Calculated properties

Formula; Space group; System; Theory; Remark; Result; experimental value
LuNiF6; R-3; on the lattice of LuRhF6; r²SCAN; -; largest local spin magnetic moment μ_spin 2.256 Bohr magnetons; -
BaMo2O4; No. 74; -; rSCAN; -; total magnetic moment per atom 0.0 Bohr magnetons per atom; -
ordered Mg0.5Hg0.5S; No. 166; -; HSE; doubtful; electron effective mass m* 0.42 m0; -
NiAl; P63/mmc; -; BEEF-vdW; -; theoretical E_gap 0.0 eV; NiAl (CsCl structure, Pm-3m): band gap = 0 eV (metallic, no gap)